Computed values

r2SCAN+D3(BJ)-ATM predicts that Zn5CdS5Se (P2) has a m_h* (harmonic average over directions) of 0.381 m₀ and an energy relative to the composition-weighted average of Zn6S5Se and Cd6S5Se in their C222 forms of 9.668 meV per atom.